Computed values

r2SCAN run on Gd3Al (space group Pm-3m) finished: E_form = -0.2 eV/atom
PBEsol run on tricopper silicide (space group P63/mmc) finished: E_form = -0.1 eV/atom; vs experiment: Cu3Si (phase not stated): formation enthalpy -13.6 kJ/mol, or -0.0352 eV/atom
r2SCAN run on Ba8Ta7WO16N8 (space group P4mm) finished: E_form = -2.5 eV/atom
r2SCAN run on Sn6SiO8 (space group F-43m) finished: E_form = -1.7 eV/atom
r2SCAN+rVV10 run on CdZn7Se8 (space group F-43m) finished: E_form = -0.8 eV/atom
r2SCAN run on ScGaO3 (space group R-3) finished: E_form = -2.9 eV/atom
HSE06 run on CuMgInTe3 (space group C2221) finished: E_form = -0.6 eV/atom
r2SCAN run on Ru15GeB24 (space group P3m1) finished: E_form = -0.2 eV/atom
r2SCAN run on LaCo2GeN (space group Cmcm) finished: E_form = -0.6 eV/atom
r2SCAN+U run on LuY15Mo16O48 (space group Cm) finished: E_form = -3.0 eV/atom
r2SCAN+U run on NaFeAs2O7 (space group C2) finished: E_form = -1.7 eV/atom
r2SCAN+rVV10 run on Hf3ZrC4 (space group Pm-3m) finished: E_form = -1.1 eV/atom
r2SCAN+rVV10 run on Cs2Hg6S7 (space group P42nm) finished: E_form = -0.5 eV/atom
r2SCANh run on InGeTe (space group R-3m) finished: E_form = -0.3 eV/atom
r2SCAN+rVV10 run on YMoN3 (space group C2/c) finished: E_form = -1.2 eV/atom
r2SCAN run on tetragonal spinel MnV2O4 (space group I41/amd) finished: E_form = -2.5 eV/atom
r2SCAN run on Li2Ba4Cd3P6 (space group Cmcm) finished: E_form = -1.0 eV/atom
r2SCAN+rVV10 run on CaMn2Sb2 (space group P-3m1) finished: E_form = -0.6 eV/atom
r2SCAN run on KCu4S3 (space group P4/mmm) finished: E_form = -0.5 eV/atom
r2SCAN+rVV10 run on AlZr3N2 (space group P63/mmc) finished: E_form = -1.5 eV/atom
r2SCAN run on lithium borocarbide (space group P-6m2), spin-paired calculation finished: E_form = -0.4 eV/atom
r2SCAN run on KLiO (space group Cmce) finished: E_form = -1.6 eV/atom
r2SCAN run on Ru5ZnSi4 (space group R-3m) finished: E_form = -0.6 eV/atom
r2SCAN+rVV10 run on ZnSc2Se4 (space group Fd-3m) finished: E_form = -1.6 eV/atom